{"compound": "Hf₂MgN₆Sc₃", "space_group": "C2/m", "method": "r2SCAN meta-GGA", "elastic constant (C46) [GPa]": 1.4}
{"compound": "Ca2Zn3InGa4", "space_group": "P-4m2", "method": "r2SCAN meta-GGA", "bulk modulus [GPa]": 63}